DFT results

compound, case, functional, remark, energetically favored charge state with EF at the top of the valence band of monolayer WS₂ [e], stable charge state with the Fermi level at the conduction band minimum of monolayer WS₂ [e]
near-interface S vacancy complexed with 2 F atoms at a-HfO₂/monolayer WS₂, "distance to interface 1 = 1.5 Å, in 1L-WS₂", TASK, one site in one model; shallow levels aren't counted; includes a wider rearrangement of the stack, 2, -1